Simulation summary

hybrid DFT (HSE06) run on ordered Mg0.25Zn0.75Se (P-43m), Rh_Mg defect, an ordered alloy finished: nearest-neighbor Rh-Se distance (charge state -1) = 2.48 Å, off-centre displacement of the Rh atom at charge -1 = 0.26 Å